According to DFT-r2SCAN, Ba₃Zn₂Ga₃ [C2/m, no. 12] has an average Bader charge of Ba of 1.16 e, an average Bader charge of Zn of -0.41 e and an average Bader charge of Ga of -0.88 e.
At the DFT-r2SCAN level, Ni₃Cu₃Zn₂ [Pmmm, no. 47] shows an average Bader charge of Ni of -0.15 e, an average Bader charge of Cu of -0.04 e and an average Bader charge of Zn of 0.29 e.
At the DFT-r2SCAN level, LaPt₃In₂ [Pnma, no. 62] shows an average Bader charge of La of 1.63 e, an average Bader charge of Pt of -1.00 e and an average Bader charge of In of 0.68 e.
According to DFT-r2SCAN, ScZr₂Al₂ [P4/mbm, no. 127] has an average Bader charge of Sc of 1.31 e, an average Bader charge of Zr of 0.75 e and an average Bader charge of Al of -1.41 e.
According to DFT-r2SCAN, Sc₅TiNi₆ [Immm, no. 71] has an average Bader charge of Sc of 1.48 e, an average Bader charge of Ti of 1.33 e and an average Bader charge of Ni of -1.46 e.
According to r2SCAN+rVV10, Ca2PbAlF9 [P-1] has an average Bader charge of Ca of 1.69 e, an average Bader charge of Pb of 1.66 e, an average Bader charge of Al of 2.63 e and an average Bader charge of F of -0.85 e.
According to DFT-r2SCAN, BaOs₄Sb₁₂ [Im3̄, no. 204] has an average Bader charge of Ba of 1.28 e, an average Bader charge of Os of -0.69 e and an average Bader charge of Sb of 0.12 e.
At the r2SCAN+rVV10 level, Rb₂AgNbTe₄ [Fddd, no. 70] shows an average Bader charge of Rb of 0.81 e, an average Bader charge of Ag of 0.04 e, an average Bader charge of Nb of 1.31 e and an average Bader charge of Te of -0.74 e.